{"compound": "WB", "system": "(100) film, about 10 Å thick", "method": "SG4", "work function [eV]": 4.70}
{"compound": "trigonal TaW3Se5Te3", "space_group": "P3m1", "system": "substitutional P impurity at the Se site (PSe) (site 1 of 5), 1 in every 15 substituted", "method": "rev-vdW-DF2", "density of states within about 0.4 eV of the Fermi level [states/eV per atom]": 0.343}
{"compound": "tetragonal K2HgGeSe4", "space_group": "I-42m", "system": "(100) surface, thickness t = 7.9 Å", "method": "DFT-r2SCAN", "calculated smallest direct gap [eV]": 2.434}
{"compound": "Sr2SnO4", "space_group": "P42/ncm", "system": "P substituting for O (site 1 of 3), 1 in 16", "method": "MACE-MPA-0 (machine-learned potential)", "substitution energy [eV]": 6.70}
{"compound": "trigonal Mg3Nb6O11", "space_group": "P-3m1", "system": "substitutional Be impurity at the Mg site (BeMg) (4-fold site), 1 in every 9 substituted", "method": "MACE-MPA-0 (machine-learned potential)", "substitution energy [eV]": 1.27}
{"compound": "trigonal Rb2LiTiCl6", "space_group": "P-3m1", "system": "neutral interstitial Ti (Ti_{i}), cell size N_atoms = 30", "method": "DFT-HSE06", "remark": "doubtful", "calculated widest gap near the Fermi level [eV]": 1.896}
{"compound": "tetragonal Nb6WRh", "space_group": "I4/mmm", "method": "PET-OMAD-S (machine-learned potential)", "remark": "without LO-TO splitting", "highest zone-center phonon [cm-1]": 221}
{"compound": "Ti3VC2N2", "space_group": "Cm", "system": "(010) surface, 5.9 Å film", "method": "DFT-PBEsol", "surface energy [J/m2]": 3.26}
{"compound": "monoclinic Li3TaO4", "space_group": "P2/c", "system": "neutral missing Li atom (VLi) (site 4 of 6), cell size N_atoms = 48", "method": "DFT-PBEsol", "remark": "doubtful: the cell isn't fully relaxed", "net spin moment of the cell [μB]": 0.959, "largest spin moment on one atom [μB]": 0.132}
{"compound": "ScSnO2", "space_group": "R-3m", "system": "neutral Sn interstitial, 28-atom cell", "method": "DFT-r2SCAN", "largest shift of a host atom [Å]": 0.965}
{"compound": "tetragonal MgHg2Zn2Se5", "space_group": "I-4m2", "system": "(100) surface, thickness t = 6.2 Å", "method": "HISS", "electron affinity [eV]": 3.89}
{"compound": "hexagonal ScAl2", "space_group": "P6/mmm", "system": "(11-20) surface, thickness t = 13.4 Å", "method": "mBEEF", "calculated band gap [eV]": 0.00, "measured": "bulk ScAl2 (C15 (Cu2Mg type), Fd-3m): band gap 0 eV (a metal, no gap)"}
{"compound": "tetragonal Nb4WGe3", "space_group": "I4/mcm", "method": "vdW-DF2", "calculated band gap [eV]": 0.00}
{"compound": "ZrNi2Si2", "space_group": "I4/mmm", "system": "Zn substituting for Si, 1 in 10", "method": "DFT-PBEsol", "density of states within about 0.4 eV of the Fermi level [states/eV per atom]": 0.643}
{"compound": "Zn2SnSiAs4", "space_group": "P1", "method": "PET-OMat-S (machine-learned potential)", "formation energy [eV/atom]": -0.15}
{"compound": "beta-InSe", "space_group": "P6_3/mmc", "system": "substitutional Co impurity at the Se site (CoSe), dopant: Co, 25%", "method": "r2SCAN+rVV10", "remark": "doubtful", "net spin moment of the cell [μB]": 0.359, "largest spin moment on one atom [μB]": 0.486}